Crystal  Space group  Case  Theory  Remark  Result
Au-Pb compound AuPb₃  I4̄2m, #121  (101) surface plane, t_film = 8.0 Å  HSE06 hybrid DFT  doubtful  mean density of states in a window of roughly ±0.2 eV centred on EF 0.366 states/eV per atom
Cd5Hg2Se7  P1  neutral Hg-on-Se antisite (site 5 of 7), 28-atom cell, from the pure elements  PET-OMat-S+D3(BJ) (machine-learned potential)  -  formation energy 2.7 eV